r2SCAN molecular dynamics predicts that one impact of a neutral 35 eV Ar atom on NH2/NH-terminated amorphous Si3N4 after structural rearrangement (incident along the normal, aimed at a point 0.1 Å from the middle of the widest gap between the top atoms, trajectory axis 1.87 Å from H sitting 2.1 Å below the top and 0.54 Å from N sitting 3.1 Å below the top, slab temperature 0 K) (remark: not checked against measurements; the slab is thin for this impact; one trajectory, not a mean; a learned potential made the glass) has an Ar reflection angle (from the surface normal) of 25 degrees and a scattering angle θ of reflected argon (from the direction of incidence) of 155 degrees.